Calculated properties

compound  system  theory  remark  result
aqueous-phase rupture of the Sn–N linkage in SnF<sub>3</sub>-NHSn(OH)<sub>3</sub>, a molecular model of surface-oxidised tin nitride, by H<sub>2</sub>O<sub>2</sub> whose O–O bond stays unbroken  3 extra explicit H2O, [etchant] = 1 M, incoming ligand coordinates to the metal first  ωB97M-V/SMD//B3LYP-D4  this method missed its lab check; includes the metal's uptake of water; the metal may hold too few waters; forms with a further bridge, which can be much lower, were left out  Gibbs energy of the reactant complex relative to the separated reactants (25 °C) -161.1 kJ/mol; Gibbs energy of the first transition state relative to the separated reactants (Sn-O forms, 25 °C) -122.7 kJ/mol; Gibbs energy of the first intermediate relative to the separated reactants (with the bond whole and a new group other than water on the metal, 25 °C) -163.6 kJ/mol; Gibbs energy of the second transition state relative to the separated reactants (H transfer, 25 °C) -145.3 kJ/mol; Gibbs energy of the second intermediate relative to the separated reactants (with the bond whole and a new group other than water on the metal, 25 °C) -162.2 kJ/mol; Gibbs energy of the third transition state relative to the separated reactants (Sn-N breaks, 25 °C) -81.8 kJ/mol
(100) surface of Si<sub>0.5</sub>Ge<sub>0.5</sub> in the 2×1 reconstruction with one H at each end of every dimer  etch step (*Ge)2(*SiH)Ge(OH) + H2O(g) + H2O(g) → (*Ge)(*SiH)Ge(OH)2 + *GeH + H2O(g) (H2O breaking the Ge-Ge back bond, with a second H2O as the proton's relay), 1.22 nm² supercell  RPBE//r²SCAN+rVV10  r2SCAN+rVV10 missed its lab check on barriers; one random arrangement of the alloy  activation barrier (from the adsorbed state) 1.88 eV; transition-state energy (relative to the separated reactants) 1.78 eV; reverse barrier (from the adsorbed products) 0.99 eV
SiH3SiH2 adsorbed on Ni/Si-terminated NiSi(010) (axes b < a < c)  -  r²SCAN+rVV10//rev-vdW-DF2  the same calculation in rev-vdW-DF2 missed its lab check  formation energy (against SiH4(g) and H2(g)) -1.96 eV
m-hafnia  substitutional palladium on the hafnium site (Pd<sub>Hf</sub>), charge -3, spin 1/2, about C1 symmetry, nucleus: Pd with 4 O at 2.09 to 2.26 Å, part of the defect and with the most spin  DD-PBE0 on HSE06 geometries  -  net spin on the atom (in its Voronoi cell) 0.763 electrons
bare (111)-oriented nickel surface  ordered monolayer of the alcohol C8H18O (R-OH → RO* + ½ H2, R = octyl), 3.85 molecules/nm², 1 per cell  rev-vdW-DF2  not checked against measurements  reaction energy per molecule (from the uncoated surface and the gas, negative if favourable) -1.21 eV; reaction energy per area (from the uncoated surface and the gas, negative if favourable) -4.6 eV/nm²; work function of the uncoated surface 5.37 eV
In-Ga-Zn oxide (amorphous, 1:3:2 metal atomic ratio)  O atom (bonded to 2 Ga and 2 Zn; 3.99 Å from the defect) at interstitial H (charge +1; as a hydroxyl; nearest metals Zn at 2.3 Å, Ga at 2.3 Å, Zn at 2.8 Å, Ga at 2.9 Å and Ga at 3.0 Å)  LAK on r²SCAN geometries  such values missed their lab check; a learned potential made the glass; includes a lasting rearrangement of the glass; the sign means little, as η is near 1  quadrupole coupling C_Q of ¹⁷O 3.11 MHz
potassium interstitial in amorphous Ni<sub>55</sub>W<sub>45</sub>  initially placed in the largest voids and relaxed, averaged over sites  r2SCAN  this method missed its lab check; a learned potential made the glass; other atoms move most in some hops; single hops understate the barrier to diffusion  barrier of the easiest single hop 2.05 eV
cleavage of the Si–Si bond in the Si cluster model SiH(SiH<sub>3</sub>)<sub>2</sub>-SiH<sub>3</sub> by aqueous F⁻  3 additional explicit water molecules, 1 M etchant, associative mechanism  ωB97M-V/SMD//B3LYP-D4  this method missed its lab check; no saddle was found, so a constrained structure stands in for it; in ωB97M-V/SMD it lies below a neighboring minimum, so is no barrier from that side  Gibbs energy of the first transition state relative to the separated reactants (Si-F forms, 25 °C) 56.8 kJ/mol; Gibbs energy of the second transition state relative to the separated reactants (Si-Si breaks, 25 °C) 102.5 kJ/mol